DFT results

Task: estimate the GGA-PBEsol result for Co$_2$NbScSb$_2$ (space group No. 31).
Answer: average electron effective mass 1.32 m₀

Task: estimate the r²SCAN result for Cs2TlAs (space group P21/m) (remark: doubtful: the gap is so narrow that the bands may be inverted).
Answer: average electron effective mass 0.62 m₀